DFT results

| compound | system | method | remark | result |
|---|---|---|---|---|
| O vacancy with added S near the amorphous SiO₂/amorphous InGaZnO₄ interface (model 2) | 1.2 Å deep in a-InGaZnO₄, measured from interface 1 | DFT-HSE06 | one site in one model; this method missed its lab check | isotropic hyperfine coupling constant A_iso of the 33S nucleus with the most spin density, charge state +1 79.0 MHz |
| an O vacancy with added SH near the interface of amorphous Al2O3 on amorphous InGaZnO4 | 0.6 Å into the amorphous Al2O3 from interface 1 | DFT-HSE06 | one site in one model; the passivant doesn't stay bonded at the defect; this method missed its lab check | isotropic hyperfine coupling constant A_iso of the 33S nucleus with the most spin density, charge state +2 112.0 MHz |
| O vacancy with added S near the amorphous HfO₂/amorphous In₃GaZn₂O₈ interface | 0.5 Å deep in a-In₃GaZn₂O₈, measured from interface 1 | DFT-HSE06 | one site in one model; this method missed its lab check | isotropic hyperfine coupling constant A_iso of the 33S nucleus with the most spin density, charge state +1 56.6 MHz |
| an O vacancy with added SH near the interface of amorphous HfO2 on amorphous In2O3 | 0.6 Å into the amorphous In2O3 from interface 1 | DFT-HSE06 | one site in one model; the passivant doesn't stay bonded at the defect; this method missed its lab check | isotropic hyperfine coupling constant A_iso of the 33S nucleus with the most spin density, charge state +2 29.6 MHz |
| O vacancy with added S near the amorphous HfO₂/amorphous InGaZn₄O₇ interface | 0.2 Å deep in a-HfO₂, measured from interface 1 | DFT-HSE06 | one site in one model; this method missed its lab check | isotropic hyperfine coupling constant A_iso of the 33S nucleus with the most spin density, charge state +3 29.1 MHz |